First-principles data

With LAK on r2SCAN geometries, we obtain for a Ga atom (bonded to 4 O at 1.81 to 1.89 Å) (the highest in coupling of 3 such) in reduced-density amorphous InGaZnO₄ (ρ = 5.24 g cm⁻³) (quenched structure 1, no defects) (remark: such values missed their lab check; a learned potential made the glass; the sign means little, as η is near 1) a quadrupole coupling C_Q of ⁷¹Ga of 19.5 MHz.